Simulation summary

formula; symmetry; system; method; remark; result
GaAl4P2As3; R3m; -; PET-OMAD-S (machine-learned potential); -; formation energy from the elements -0.45 eV atom⁻¹
Mg4Pd5Bi4; R3m; -; PET-OMat-S (machine-learned potential); -; "modulus of rigidity (Hill average) 19.53 GPa; VRH-averaged elastic modulus E 53.82 GPa; elastic stiffness coefficient c11 103.2 GPa; elastic stiffness coefficient c12 66.28 GPa; elastic stiffness coefficient c13 54.61 GPa; elastic stiffness coefficient c33 105.1 GPa"
tetragonal CrFeNi6; P4/mmm; -; DFT (r2SCAN); -; "density of states within about 0.4 eV of the Fermi energy 0.856 states/eV per atom; spin polarisation of the electronic states near the Fermi level 13.83 %; maximum local spin moment 3.205 μB"
orthorhombic NbCo5(100) surface; Cmmm; d_slab = 5.3 Å; hybrid DFT (HSE06); -; work function φ 4.10 eV
trigonal Ta4NbV3C4; P3m1; -; DFT (r2SCAN); -; "unit-cell parameter a 3.046 Å; lattice parameter c 19.12 Å"
ZrSn2Se6; P-31m; sheet, 2 layers; DFT (LDA); -; computed direct gap Eg,dir 0.392 eV
rhombohedral La6IrO12; R-3; La_i^{×}, 38-atom supercell, referenced to the pure elements; hybrid DFT (HSE06); doubtful: it includes the strain energy of another functional's geometry; ΔEf -4.57 eV
monoclinic Rh2AsBi; P2_1/c; -; hybrid DFT (HSE06); -; density of states within about 0.4 eV of the Fermi energy 0.421 states/eV per atom
cubic LaYNiCu(110) surface; F-43m; d_slab = 4.9 Å; DFT (r2SCAN); -; work function φ 2.68 eV
monoclinic TiSn3S4Te4; Cm; Cl_Te (site 1 of 3), substituted fraction x = 1/8; vdW-DF3-opt1; -; computed energy gap between occupied and unoccupied states 0.000 eV
trigonal Na3Ba3PBi2; P31m; Na_Ba^{×}, 27-atom host supercell; hybrid DFT (HSE06); -; "computed widest gap in the density of states around EF 0.933 eV; computed energy gap between occupied and unoccupied states 0.000 eV"
rhombohedral Si7CGe6; R3; B_Si (site 3 of 3), substituted fraction x = 1/14; DFT (r2SCAN); -; "computed widest gap in the density of states around EF 0.742 eV; computed energy gap between occupied and unoccupied states 0.000 eV"